Computed values

* PbSi3Ge4 (R3m): DFT (PBEsol) (remark: without LO-TO splitting) highest optical phonon frequency at Γ 379 cm-1
* hexagonal LaNiAs (P63/mmc): SevenNet-0 (machine-learned potential) min. optical phonon freq. at Γ (imag. as negative) 65.72 cm-1